Simulation summary

- rhombohedral SnTi2BaO6 (space group R3m): r²SCANh static ε_r 112.8
- RbPbF3 (space group R3c): DFT-r2SCAN static ε_r 11.7
- orthorhombic TaTiBiO6 (space group Pna21): r²SCANh static ε_r 102.1
- monoclinic HgSi2O5 (space group P21/c): r²SCAN0 static ε_r 4.5
- monoclinic GaFeF5 (space group C2/m): r²SCAN+U, with HSE06's ε∞ static ε_r 8.1
- InSi2P (space group Pmn21): r²SCAN+rVV10 static ε_r 12.6
- orthorhombic Ba2SiO4 (space group Pnma): DFT-r2SCAN static ε_r 16.0
- scheelite-type PbWO4 (space group I41/a): r²SCANh static ε_r 24.7 [experimental value: static permittivity 21.4 (ceramic, microwave frequency)]